A thin (110)-oriented layer of Ni4PtFeMn4 (~9 Å thick, indexed on the ordered crystal's axes, outermost Mn replaced by Cr) was studied in HISS, where its calculated energy gap equals 0.00 eV.